First-principles data

isolated Li⁰–Hg⁰ atom pair, lowest electronic state found, relative to the separate atoms by scalar-relativistic ωB97M-V (remark: not checked against measurements) -> interatomic potential at 2.6 Å -0.091 eV
isolated Kr⁰–Lu⁰ atom pair, lowest electronic state found, relative to the separate atoms by scalar-relativistic MP2 (remark: not checked against measurements) -> interatomic potential at 1.2 Å 93.33 eV, interatomic potential at 1.3 Å 63.25 eV, interatomic potential at 1.4 Å 43.34 eV, interatomic potential at 1.5 Å 30.04 eV, interatomic potential at 1.6 Å 20.98 eV, interatomic potential at 1.8 Å 10.42 eV
isolated Ne⁰–S⁰ atom pair, lowest electronic state found, relative to the separate atoms by scalar-relativistic CCSD(T) (remark: not checked against measurements) -> interatomic potential at 1.4 Å 6.353 eV, interatomic potential at 1.5 Å 4.610 eV, interatomic potential at 1.6 Å 3.489 eV, interatomic potential at 1.8 Å 2.289 eV, interatomic potential at 2 Å 1.311 eV, interatomic potential at 2.2 Å 0.636 eV
isolated B⁰–Hf⁰ atom pair, lowest electronic state found, relative to the separate atoms by scalar-relativistic MP2 (remark: not checked against measurements; lacks spin-orbit coupling, which matters here; less sure, as one determinant describes the pair poorly) -> interatomic potential at 1.2 Å 13.70 eV, interatomic potential at 1.3 Å 8.052 eV, interatomic potential at 1.6 Å -0.208 eV
an isolated pair of neutral Te and I atoms, lowest electronic state found, relative to the separate atoms by scalar-relativistic r2SCAN (remark: not checked against measurements) -> interatomic potential at 0.35 Å 9914.1 eV, interatomic potential at 0.4 Å 6960.6 eV, interatomic potential at 0.45 Å 5017.2 eV, interatomic potential at 0.5 Å 3709.0 eV, interatomic potential at 0.6 Å 2081.0 eV, interatomic potential at 0.7 Å 1239.0 eV
isolated Se⁰–Cs⁰ atom pair, lowest electronic state found, relative to the separate atoms by scalar-relativistic ωB97M-V (remark: not checked against measurements) -> interatomic potential at 1.3 Å 74.31 eV, interatomic potential at 1.4 Å 50.90 eV, interatomic potential at 1.5 Å 34.71 eV, interatomic potential at 1.6 Å 23.59 eV, interatomic potential at 1.8 Å 10.53 eV, interatomic potential at 2 Å 3.972 eV
an isolated pair of neutral Li and Fe atoms, lowest electronic state found, relative to the separate atoms by scalar-relativistic PBE0 (remark: not checked against measurements) -> interatomic potential at 1.3 Å 3.865 eV, interatomic potential at 1.4 Å 2.559 eV, interatomic potential at 1.5 Å 1.615 eV, interatomic potential at 1.6 Å 0.908 eV, interatomic potential at 1.8 Å -0.024 eV, interatomic potential at 2 Å -0.512 eV
isolated Ne⁰–Cl⁰ atom pair, lowest electronic state found, relative to the separate atoms by scalar-relativistic r2SCAN (remark: not checked against measurements) -> interatomic potential at 0.125 Å 8771.9 eV, interatomic potential at 0.15 Å 6468.1 eV, interatomic potential at 0.2 Å 3812.0 eV, interatomic potential at 0.25 Å 2398.1 eV, interatomic potential at 0.3 Å 1594.2 eV, interatomic potential at 0.35 Å 1116.5 eV
isolated K⁰–Mn⁰ atom pair, lowest electronic state found, relative to the separate atoms by scalar-relativistic CCSD(T) (remark: not checked against measurements) -> interatomic potential at 0.5 Å 929.2 eV, interatomic potential at 0.6 Å 534.4 eV, interatomic potential at 0.7 Å 296.3 eV, interatomic potential at 0.8 Å 172.8 eV, interatomic potential at 0.9 Å 110.1 eV, interatomic potential at 1 Å 73.59 eV
isolated C⁰–As⁰ atom pair, lowest electronic state found, relative to the separate atoms by scalar-relativistic Hartree-Fock (remark: not checked against measurements) -> interatomic potential at 0.9 Å 56.31 eV, interatomic potential at 1 Å 34.07 eV, interatomic potential at 1.1 Å 19.40 eV, interatomic potential at 1.2 Å 10.04 eV, interatomic potential at 1.3 Å 4.322 eV, interatomic potential at 1.4 Å 1.021 eV
isolated Zr⁰–Ta⁰ atom pair, lowest electronic state found, relative to the separate atoms by scalar-relativistic MP2 (remark: not checked against measurements; lacks spin-orbit coupling, which matters here) -> interatomic potential at 1.1 Å 130.1 eV, interatomic potential at 1.2 Å 79.33 eV, interatomic potential at 1.3 Å 47.37 eV
an isolated pair of neutral Ca and Os atoms, lowest electronic state found, relative to the separate atoms by scalar-relativistic LDA (remark: not checked against measurements; lacks spin-orbit coupling, which matters here) -> interatomic potential at 1.6 Å 2.974 eV, interatomic potential at 1.8 Å -1.157 eV, interatomic potential at 2 Å -2.495 eV, interatomic potential at 2.2 Å -3.184 eV
isolated Be⁰–Y⁰ atom pair, lowest electronic state found, relative to the separate atoms by scalar-relativistic Hartree-Fock (remark: not checked against measurements) -> interatomic potential at 0.8 Å 94.69 eV, interatomic potential at 0.9 Å 62.37 eV, interatomic potential at 1 Å 41.17 eV, interatomic potential at 1.1 Å 27.47 eV, interatomic potential at 1.2 Å 18.72 eV, interatomic potential at 1.3 Å 13.14 eV
an isolated pair of neutral Ca and Pb atoms, lowest electronic state found, relative to the separate atoms by scalar-relativistic LDA (remark: not checked against measurements; lacks spin-orbit coupling, which matters here) -> interatomic potential at 1 Å 189.2 eV, interatomic potential at 1.1 Å 127.0 eV, interatomic potential at 1.2 Å 86.36 eV, interatomic potential at 1.3 Å 58.99 eV, interatomic potential at 1.4 Å 40.32 eV, interatomic potential at 1.5 Å 27.51 eV
isolated Tc⁰–Te⁰ atom pair, lowest electronic state found, relative to the separate atoms by scalar-relativistic ωB97M-V (remark: not checked against measurements) -> interatomic potential at 0.8 Å 629.4 eV, interatomic potential at 0.9 Å 397.4 eV, interatomic potential at 1 Å 258.9 eV, interatomic potential at 1.1 Å 170.8 eV, interatomic potential at 1.2 Å 113.0 eV, interatomic potential at 1.3 Å 74.94 eV
isolated Li⁰–Ni⁰ atom pair, lowest electronic state found, relative to the separate atoms by scalar-relativistic CCSD(T) (remark: not checked against measurements) -> interatomic potential at 0.3 Å 712.8 eV, interatomic potential at 0.35 Å 479.8 eV, interatomic potential at 0.4 Å 336.1 eV, interatomic potential at 0.45 Å 243.5 eV, interatomic potential at 0.5 Å 180.8 eV, interatomic potential at 0.6 Å 103.1 eV